First-principles data

[SevenNet-l3i5 (machine-learned potential)] WGeSi (Cm): VRH shear modulus G = 91.58 GPa, Hill-averaged Young's modulus = 238.4 GPa, Poisson's ratio ν_H in the Hill approximation = 0.302, longitudinal acoustic velocity (polycrystalline average) = 5.458 km/s, v_t (polycrystal) = 2.909 km/s, Debye temperature derived from elastic moduli = 396.3 K
[PBE] TiMoAl6 (P4/mmm), uniaxial [001] strain of +1%: DOS at the Fermi level = 0.353 states/eV per atom, energy relative to the unstrained structure = 1.075 meV/atom, uniaxial stress (tension positive) = 2.272 GPa
[r²SCAN] In3P2As (I-4m2): formation enthalpy = -0.38 eV/atom
[PBEsol] CaMgOS (R3m): unit-cell edge length a = 3.519 Å, c-axis length = 17.32 Å, calculated density = 3.017 g/cm3, mean nearest-neighbor separation = 2.411 Å, shortest Mg–X distance (X in the first shell) = 2.387 Å, longest Mg–X distance (X = first-shell neighbor) = 2.487 Å
[PBEsol] LuTa3O9 (P21/m), (100) in-plane biaxial strain of -1.5%: volume = 11.9 A^3/atom
[PBEsol] Cs2LiSbI6 (Fm-3m), +1.5% (001) biaxial strain, out-of-plane dimension fixed: calculated E_g = 1.66 eV
[LDA] YAuO2 (P63/mmc), (0001) in-plane biaxial strain of -1.5%: orientationally averaged electronic relative permittivity ε_r,∞ = 5.664, polarization-averaged long-wavelength refractive index = 2.380, birefringence Δn (n_e − n_o) = -0.100
[PBE+D3(BJ)] GdOBr (P4/nmm), -3% biaxial strain in the (001) plane, other dimensions held: largest local spin magnetic moment μ_spin = 6.766 Bohr magnetons, energy relative to the unstrained structure = 23.14 meV/atom, average in-plane normal stress (+ tensile, − compressive) = -6.363 GPa
[PET-OMAD-S (machine-learned potential)] ZrTi3Si2Ge2 (Pm): bulk modulus B = 135 GPa
[PBE] BP (R-3m): bulk modulus B = 159 GPa; vs experiment: BP (F-43m): bulk modulus = 172 GPa
[GFN1-xTB (tight binding)] NbMoS3Se (P3m1) (remark: without LO-TO splitting): top zone-centre optical mode = 365 cm⁻¹
[LDA] Ba2HfPbO6 (P4/mmm): formation enthalpy = -2.95 eV/atom